Calculated properties

## CrB-type TaB
DFT (PBEsol) results
phonon-limited resistivity along the most conductive direction at 300 K: 7.49 micro-ohm cm
resistivity anisotropy ρ_max/ρ_min: 1.48
phonon contribution to the electrical resistivity at 77 K (Ziman formula): 0.85 micro-ohm cm
phonon-limited (1/ρ)(dρ/dT) at T = 300 K: 0.44 % per K
Drude scattering time τ at 300 K: 21.8 fs
DFT-PBEsol intraband plasma frequency: 5.12 eV

## Ta5As4 (space group I4/m)
r2SCAN meta-GGA results
phonon-limited resistivity along the most conductive direction at 300 K: 29.04 micro-ohm cm
resistivity anisotropy ρ_max/ρ_min: 2.41
electrical resistivity due to phonon scattering at 77 K, calculated with Ziman's formula and the r2SCAN functional: 7.32 micro-ohm cm
r2SCAN relative temperature coefficient of the electron-phonon resistivity, d(ln ρ)/dT, at 300 K: 0.363 % per K
τ_Drude (300 K, r2SCAN): 15.0 fs
r2SCAN plasma frequency: 2.62 eV

## Y3P2Se (space group Immm)
DFT (PBEsol) results
phonon-limited resistivity along the most conductive direction at 300 K: 14.62 micro-ohm cm
resistivity anisotropy ρ_max/ρ_min: 1.07
phonon contribution to the electrical resistivity at 77 K (Ziman formula): 1.83 micro-ohm cm
phonon-limited (1/ρ)(dρ/dT) at T = 300 K: 0.381 % per K
Drude scattering time τ at 300 K: 16.8 fs
DFT-PBEsol intraband plasma frequency: 4.39 eV

## Th2As3S (space group P4mm)
DFT (PBEsol) results
phonon-limited resistivity along the most conductive direction at 300 K: 25.97 micro-ohm cm
resistivity anisotropy ρ_max/ρ_min: 17.25
phonon contribution to the electrical resistivity at 77 K (Ziman formula): 8.00 micro-ohm cm
phonon-limited (1/ρ)(dρ/dT) at T = 300 K: 0.34 % per K
Drude scattering time τ at 300 K: 4.8 fs
DFT-PBEsol intraband plasma frequency: 5.21 eV

## NaCu2Si (space group R-3m)
r2SCAN meta-GGA results
phonon-limited resistivity along the most conductive direction at 300 K: 7.77 micro-ohm cm
resistivity anisotropy ρ_max/ρ_min: 7.76
electrical resistivity due to phonon scattering at 77 K, calculated with Ziman's formula and the r2SCAN functional: 1.95 micro-ohm cm
r2SCAN relative temperature coefficient of the electron-phonon resistivity, d(ln ρ)/dT, at 300 K: 0.36 % per K
τ_Drude (300 K, r2SCAN): 12.3 fs
r2SCAN plasma frequency: 6.02 eV

## Li2AuSn (space group F-43m)
DFT (PBEsol) results
phonon-limited resistivity along the most conductive direction at 300 K: 9.96 micro-ohm cm
resistivity anisotropy ρ_max/ρ_min: 1.00
phonon contribution to the electrical resistivity at 77 K (Ziman formula): 1.85 micro-ohm cm
phonon-limited (1/ρ)(dρ/dT) at T = 300 K: 0.36 % per K
Drude scattering time τ at 300 K: 10.7 fs
DFT-PBEsol intraband plasma frequency: 6.76 eV

## PtTe (space group R-3m)
DFT (PBEsol) results
phonon-limited resistivity along the most conductive direction at 300 K: 10.48 micro-ohm cm
resistivity anisotropy ρ_max/ρ_min: 1.91
phonon contribution to the electrical resistivity at 77 K (Ziman formula): 2.53 micro-ohm cm
phonon-limited (1/ρ)(dρ/dT) at T = 300 K: 0.35 % per K
Drude scattering time τ at 300 K: 9.8 fs
DFT-PBEsol intraband plasma frequency: 6.34 eV

## Ba3Hg4Te (space group R-3m)
DFT (PBEsol) results
phonon-limited resistivity along the most conductive direction at 300 K: 80.81 micro-ohm cm
resistivity anisotropy ρ_max/ρ_min: 3.88
phonon contribution to the electrical resistivity at 77 K (Ziman formula): 25.80 micro-ohm cm
phonon-limited (1/ρ)(dρ/dT) at T = 300 K: 0.34 % per K
Drude scattering time τ at 300 K: 5.4 fs
DFT-PBEsol intraband plasma frequency: 2.91 eV

## BaGe2 (space group P-3m1)
DFT (PBEsol) results
phonon-limited resistivity along the most conductive direction at 300 K: 35.21 micro-ohm cm
resistivity anisotropy ρ_max/ρ_min: 2.65
phonon contribution to the electrical resistivity at 77 K (Ziman formula): 7.72 micro-ohm cm
phonon-limited (1/ρ)(dρ/dT) at T = 300 K: 0.36 % per K
Drude scattering time τ at 300 K: 24.2 fs
DFT-PBEsol intraband plasma frequency: 2.13 eV

## CoNiSi4 (space group P4/mmm)
DFT (PBEsol) results
phonon-limited resistivity along the most conductive direction at 300 K: 6.58 micro-ohm cm
resistivity anisotropy ρ_max/ρ_min: 1.15
phonon contribution to the electrical resistivity at 77 K (Ziman formula): 0.59 micro-ohm cm
phonon-limited (1/ρ)(dρ/dT) at T = 300 K: 0.42 % per K
Drude scattering time τ at 300 K: 22.1 fs
DFT-PBEsol intraband plasma frequency: 5.68 eV

## antiperovskite Sc3SnC
DFT (PBEsol) results
phonon-limited resistivity along the most conductive direction at 300 K: 23.15 micro-ohm cm
resistivity anisotropy ρ_max/ρ_min: 1.00
line resistivity at 8 nm linewidth and 300 K (square cross-section): 54.7 micro-ohm cm

## TaMoN (space group P4/nmm)
DFT (PBEsol) results
phonon-limited resistivity along the most conductive direction at 300 K: 8.09 micro-ohm cm
resistivity anisotropy ρ_max/ρ_min: 5.88
phonon contribution to the electrical resistivity at 77 K (Ziman formula): 1.56 micro-ohm cm
phonon-limited (1/ρ)(dρ/dT) at T = 300 K: 0.39 % per K
Drude scattering time τ at 300 K: 13.6 fs
DFT-PBEsol intraband plasma frequency: 5.68 eV

## Hf2TlC MAX phase
DFT (PBEsol) results
phonon-limited resistivity along the most conductive direction at 300 K: 8.31 micro-ohm cm
resistivity anisotropy ρ_max/ρ_min: 5.90
line resistivity at 8 nm linewidth and 300 K (square cross-section): 18.9 micro-ohm cm

## NbBeB (space group P-6m2)
DFT (PBEsol) results
phonon-limited resistivity along the most conductive direction at 300 K: 13.40 micro-ohm cm
resistivity anisotropy ρ_max/ρ_min: 1.03
phonon contribution to the electrical resistivity at 77 K (Ziman formula): 1.06 micro-ohm cm
phonon-limited (1/ρ)(dρ/dT) at T = 300 K: 0.49 % per K
Drude scattering time τ at 300 K: 86.1 fs
DFT-PBEsol intraband plasma frequency: 2.04 eV

## Y2RhH2 (space group I4/mmm)
DFT (PBEsol) results
phonon-limited resistivity along the most conductive direction at 300 K: 9.61 micro-ohm cm
resistivity anisotropy ρ_max/ρ_min: 1.58
phonon contribution to the electrical resistivity at 77 K (Ziman formula): 1.83 micro-ohm cm
phonon-limited (1/ρ)(dρ/dT) at T = 300 K: 0.385 % per K
Drude scattering time τ at 300 K: 24.2 fs
DFT-PBEsol intraband plasma frequency: 4.30 eV

## LaZrN2 (space group P63/mmc)
DFT (PBEsol) results
phonon-limited resistivity along the most conductive direction at 300 K: 15.29 micro-ohm cm
resistivity anisotropy ρ_max/ρ_min: 1.57
phonon contribution to the electrical resistivity at 77 K (Ziman formula): 1.60 micro-ohm cm
phonon-limited (1/ρ)(dρ/dT) at T = 300 K: 0.45 % per K
Drude scattering time τ at 300 K: 11.6 fs
DFT-PBEsol intraband plasma frequency: 4.58 eV